Calculated properties

1. Ti4GaAlC2 in P-6m2: DFT-r2SCAN Al 3p orbital occupancy per atom 2.4, Al 3p-band center vs. EF (occupied states) -2.47 eV, C 2p orbital occupancy per atom 3.3, C 2p-band center vs. EF (occupied states) -3.42 eV
2. CsTiSbO4 in P2_1/m: r²SCAN+rVV10 Sb 5p orbital occupancy per atom 1.5, VBM-referenced center of mass of the occupied Sb 5p partial DOS -3.30 eV, O 2p orbital occupancy per atom 5.0, VBM-referenced center of mass of the occupied O 2p partial DOS -2.41 eV
3. MnSbS2 in R-3m: DFT-r2SCAN Mn 3d orbital occupancy per atom 5.2, Mn 3d-band center vs. EF (occupied states) -3.69 eV, Sb 5s orbital occupancy per atom 1.9, Sb 5s-band center vs. EF (occupied states) -8.80 eV, Sb 5p orbital occupancy per atom 2.8, Sb 5p-band center vs. EF (occupied states) -3.20 eV
4. Ag8InGa2 in C2/m: DFT-r2SCAN Ag 4d orbital occupancy per atom 9.8, Ag 4d-band center vs. EF (occupied states) -5.17 eV, In 5s orbital occupancy per atom 1.4, In 5s-band center vs. EF (occupied states) -6.04 eV, In 5p orbital occupancy per atom 2.6, In 5p-band center vs. EF (occupied states) -3.40 eV
5. SrAgBi in Pnma: r²SCAN+rVV10 Ag 4d orbital occupancy per atom 9.9, Ag 4d-band center vs. EF (occupied states) -5.32 eV, Bi 6s orbital occupancy per atom 1.8, Bi 6s-band center vs. EF (occupied states) -11.36 eV, Bi 6p orbital occupancy per atom 4.6, Bi 6p-band center vs. EF (occupied states) -2.62 eV
6. LiCuPaTe3 in Cmcm: r²SCAN+rVV10 Cu 3d orbital occupancy per atom 9.8, VBM-referenced center of mass of the occupied Cu 3d partial DOS -3.27 eV, Pa 6d orbital occupancy per atom 2.9, Pa 5f orbital occupancy per atom 1.8, VBM-referenced center of mass of the occupied Pa 5f partial DOS -1.37 eV, Te 5s orbital occupancy per atom 1.7
7. RaRuTeO6 in P312: DFT-r2SCAN O 2p orbital occupancy per atom 5.0, VBM-referenced center of mass of the occupied O 2p partial DOS -4.21 eV
8. BaMg7Al5 in Imm2: DFT-r2SCAN Ba 5p orbital occupancy per atom 6.0, Ba 5p-band center vs. EF (occupied states) -13.66 eV, Al 3p orbital occupancy per atom 3.0, Al 3p-band center vs. EF (occupied states) -2.97 eV
9. MnFeAl2 in Pmmm: DFT-r2SCAN Mn 3d orbital occupancy per atom 5.8, Mn 3d-band center vs. EF (occupied states) -2.80 eV, Fe 3d orbital occupancy per atom 6.9, Fe 3d-band center vs. EF (occupied states) -2.37 eV, Al 3p orbital occupancy per atom 2.4, Al 3p-band center vs. EF (occupied states) -3.98 eV
10. NpFe4P12 in Im-3: DFT-r2SCAN Np 6d orbital occupancy per atom 2.7, VBM-referenced center of mass of the occupied Np 6d partial DOS -5.46 eV, Np 5f orbital occupancy per atom 4.2, VBM-referenced center of mass of the occupied Np 5f partial DOS -1.29 eV, Fe 3d orbital occupancy per atom 7.1, VBM-referenced center of mass of the occupied Fe 3d partial DOS -1.92 eV
11. La2Mo3O12 (lanthanum(III) molybdate) in P-42_1m: DFT-r2SCAN La 5d orbital occupancy per atom 1.0, VBM-referenced center of mass of the occupied La 5d partial DOS -2.46 eV, La 4f orbital occupancy per atom 0.2, VBM-referenced center of mass of the occupied La 4f partial DOS -1.49 eV, Mo 4d orbital occupancy per atom 3.4, VBM-referenced center of mass of the occupied Mo 4d partial DOS -3.32 eV
12. KPbSnBr5 in C2/c: r²SCAN+rVV10 K 3p orbital occupancy per atom 6.0, VBM-referenced center of mass of the occupied K 3p partial DOS -12.80 eV, Pb 6s orbital occupancy per atom 2.0, VBM-referenced center of mass of the occupied Pb 6s partial DOS -6.87 eV, Pb 6p orbital occupancy per atom 1.4, Sn 5s orbital occupancy per atom 1.9